a single Rh adatom at an A step (with a square microfacet), with In in every second site of its edge, of Rh(111) / PBEsol (remark: the same calculation in r2SCAN+rVV10 missed its lab check on barriers; the added element's arrangement is assumed) / terrace hopping barrier, upper terrace 0.161 eV / E_a for hopping along the step foot 0.758 eV / downhill hopping barrier across the step, from the upper edge 1.078 eV / ΔE_ES for the hopping mechanism, E_TS(descent) − E_TS(terrace) 0.903 eV / energy barrier for an adatom at the upper step edge to descend by exchange with a step-edge atom 0.187 eV / Schwoebel barrier for exchange at the step edge (descent saddle less terrace saddle) 0.012 eV
single Cu adatom at an A-type step on Cu(111) with Ag in every other edge site / r²SCAN+rVV10 (remark: this method missed its lab check on barriers; the added element's arrangement is assumed) / terrace hopping barrier, upper terrace 0.064 eV / E_a for hopping along the step foot 0.299 eV / downhill hopping barrier across the step, from the upper edge 0.812 eV / ΔE_ES for the hopping mechanism, E_TS(descent) − E_TS(terrace) 0.681 eV / energy barrier for an adatom at the upper step edge to descend by exchange with a step-edge atom 0.309 eV / Schwoebel barrier for exchange at the step edge (descent saddle less terrace saddle) 0.178 eV
single Ru adatom at a B step (with a triangular microfacet) of Ru(0001), with Si in every third edge site / r²SCAN+rVV10 (remark: this method missed its lab check on barriers; functionals disagree on its spin; the slab's magnetism may be an artefact; the added element's arrangement is assumed) / terrace hopping barrier, upper terrace 0.641 eV / E_a for hopping along the step foot 0.705 eV / downhill hopping barrier across the step, from the upper edge 0.773 eV / ΔE_ES for the hopping mechanism, E_TS(descent) − E_TS(terrace) 0.300 eV / energy barrier for an adatom at the upper step edge to descend by exchange with a step-edge atom 0.219 eV / Schwoebel barrier for exchange at the step edge (descent saddle less terrace saddle) -0.255 eV
lone Ir adatom at a step of Mo(110) whose edge runs along a close-packed row / RPBE (remark: the same calculation in r2SCAN+rVV10 missed its lab check on barriers) / terrace hopping barrier, upper terrace 0.791 eV / E_a for hopping along the step foot 0.595 eV / downhill hopping barrier across the step, from the upper edge 1.006 eV / ΔE_ES for the hopping mechanism, E_TS(descent) − E_TS(terrace) 0.459 eV / energy barrier for an adatom at the upper step edge to descend by exchange with a step-edge atom 0.876 eV / Schwoebel barrier for exchange at the step edge (descent saddle less terrace saddle) 0.329 eV